Task: estimate the HSE06 result for SiBCP (No. 160).
Answer: theoretical E_g 1.48 eV

Task: estimate the r²SCAN result for Ruddlesden-Popper Ba2ZrO4 (No. 139).
Answer: theoretical E_g 3.62 eV

Q: What does r2SCAN+D4 give for C13H7N3Se (No. 4)?
A: The theoretical E_g is 0.87 eV.

Q: What does HSE06 give for Ca3ScMoO6 (No. 167)?
A: The theoretical E_g is 2.23 eV.

Experimentally, Al0.25Ga0.75N (alloy) has an optical gap of 4.2 eV (film, nanostructure, 10 K, approximate absorption edge, waveguide layer in GaN quantum dot heterostructure, photoluminescence excitation).
Q: What does an optimally tuned hybrid with spin-orbit coupling give for Ga3AlN4 (No. 31)?
A: The theoretical E_g is 4.25 eV.

Q: What does r2SCAN+rVV10 give for Ba4MnTi3(BO3)8 (No. 167)?
A: The theoretical E_g is 2.39 eV.

Q: What does r²SCAN give for SrFe6Sb (No. 129)?
A: The theoretical E_g is 0.00 eV.

Q: What does r²SCAN give for TaVGe2 (No. 63)?
A: The theoretical E_g is 0.00 eV.

When MgSiO3 (enstatite, Pbca) is measured, the band gap is 8.8 eV (300 K, normal-incidence specular reflectance).
Q: What does DD-RSH-CAM give for MgSiO3 (No. 12)?
A: The theoretical E_g is 8.91 eV.

Q: What does r²SCAN give for LaRuSiO5 (P-1)?
A: The theoretical E_g is 0.17 eV.

Q: What does HSE06 give for Ba4PbC3 (No. 12)?
A: The theoretical E_g is 0.52 eV.

Q: What does HSE06 give for alpha-MnMoO4?
A: The theoretical E_g is 3.34 eV.

Q: What does HSE06 give for Na3LaOs2Si2O12 (No. 201)?
A: The theoretical E_g is 2.14 eV.

Task: estimate the HSE06 result for Cs2KMgInSn3 (No. 19).
Answer: theoretical E_g 1.22 eV

Q: What does HSE06 give for Na4CaCd3Zr2O10 (No. 2)?
A: The theoretical E_g is 4.07 eV.

Q: What does HSE06 give for Mg2SiB48C2 (C222)?
A: The theoretical E_g is 2.24 eV.